DFT results

crystal & symmetry & system & method & remark & extrinsic diffusion activation energy (fixed vacancy concentration) [eV] \\
\hline
hexagonal pentatitanium trisilicide & P6$_3$/mcm, No. 193 & vacancy-assisted chromium migration, occupying the Ti lattice site, associated with a missing Ti atom & PBEsol on r2SCAN geometries & the same calculation in r2SCAN missed its lab check & 3.06 \\
NbAl3 & I4/mmm & Pd migration by the vacancy mechanism, on Al's site, paired with a vacancy of Al & RPBE on r2SCAN geometries & the same calculation in r2SCAN missed its lab check & 2.03 \\
WSi2 & I4/mmm & Rh migration by the vacancy mechanism, on W's site, paired with a vacancy of W & optB86b-vdW on r2SCAN geometries & the same calculation in r2SCAN missed its lab check; may not be converged with the cell's size; an upper bound & 6.12 \\
cubic ruthenium monosilicide & Pm-3m, No. 221 & vacancy-assisted gallium migration, occupying the Ru lattice site, associated with a missing Ru atom & PBEsol on r2SCAN geometries & the same calculation in r2SCAN missed its lab check; may not be converged with the cell's size & 3.43 \\